Simulation summary

PBEsol on HSE06 geometries predicts that Be on Ga's site next to Mn on Ga's site in wurtzite GaN [P63mc] (charge +1, spin 1, about Cs symmetry, nucleus: Ga with 4 N at 1.93 to 2.01 Å, 3.2 Å from the atom with the most spin, mean of 2 alike) (remark: the isotropic part lacks core polarization) has an isotropic hyperfine parameter a(⁶⁹Ga) of 22.3 MHz and a ⁶⁹Ga anisotropic hyperfine parameter b (A∥ = a + 2b) of 2.54 MHz. PBEsol on HSE06 geometries predicts that a defect pair of Ga-site Zn and Ga-site Zn (Zn_Ga–Zn_Ga) in monoclinic Ga2O3 (charge -1, spin 1/2, on the Ga site with 4 O at a mean 1.84 Å and the Ga site with 4 O at a mean 1.84 Å, about Cs symmetry, nucleus: Ga with 6 O at 1.95 to 2.02 Å, 3.46 Å from the atom with the most spin) (remark: the isotropic part lacks core polarization) has an isotropic hyperfine parameter a(⁶⁹Ga) of -10.8 MHz and a ⁶⁹Ga anisotropic hyperfine parameter b (A∥ = a + 2b) of 0.47 MHz. DD-PBE0 on HSE06 geometries gives Ga-site W (W_Ga) in GaAs (charge +1, spin 1, about Td symmetry, nucleus: Ga with 4 As at 2.45 to 2.49 Å, 4.04 Å from the atom with the most spin, mean of 12 alike) (remark: the isotropic part lacks core polarization) an isotropic hyperfine parameter a(⁶⁹Ga) of 57.6 MHz and a ⁶⁹Ga anisotropic hyperfine parameter b (A∥ = a + 2b) of 3.15 MHz. PBEsol on HSE06 geometries gives a defect pair of Zn-site Li and Ga-site Sn (Li_Zn–Sn_Ga) in InGaZnO4 [P2/m, No. 10] (Ga and Zn ordered in rows, charge +1, spin 1/2, about C1 symmetry, nucleus: Ga with 5 O at 1.85 to 2.12 Å, 1.97 Å from the atom with the most spin) (remark: the isotropic part lacks core polarization) an isotropic hyperfine parameter a(⁶⁹Ga) of -48.2 MHz and a ⁶⁹Ga anisotropic hyperfine parameter b (A∥ = a + 2b) of -0.69 MHz.